{"compound": "Ga3P2As", "space_group": "P3m1", "method": "PBEsol", "directional harmonic mean hole mass ⟨1/mh*⟩⁻¹ [m0]": 0.162, "shear modulus (VRH average) [GPa]": 49.79, "Young's modulus (Voigt–Reuss–Hill average) [GPa]": 123.6, "elastic stiffness c11 [GPa]": 154.6, "elastic stiffness c12 [GPa]": 46.92}
{"compound": "Cd2ZnS3", "space_group": "I-4m2", "system": "+3% uniaxial strain along [100]", "method": "PBEsol", "directional harmonic mean hole mass ⟨1/mh*⟩⁻¹ [m0]": 0.316, "E_strain [meV per atom]": 3.546, "stress along the uniaxial loading direction (positive for tension) [GPa]": 1.755}
{"compound": "SiGeO4", "space_group": "P21", "system": "-1.5% biaxial strain in the (001) plane", "method": "RPBE", "remark": "doubtful", "directional harmonic mean hole mass ⟨1/mh*⟩⁻¹ [m0]": 3.797}
{"compound": "GaB3N3P", "space_group": "Pmm2", "method": "rev-vdW-DF2", "remark": "doubtful", "directional harmonic mean hole mass ⟨1/mh*⟩⁻¹ [m0]": 0.620}